Simulation summary

When WNbSi in Pnma, no. 62 is calculated with PBE, the E_form is -0.41 eV per atom.
When Al2MgSiAs4 in Cmc2_1, no. 36 is calculated with r2SCAN, the E_form is -0.49 eV per atom.